Simulation summary

When OH on the (321) surface of molybdenum precovered with 7.2 chlorine atoms per nm² (slab area 1.11 × 10⁻¹⁴ cm² per cell) is calculated with rev-vdW-DF2, the shortest O–Mo bond length between adsorbate and surface is 2.06 Å and the O-H bond length of the adsorbed species is 0.98 Å.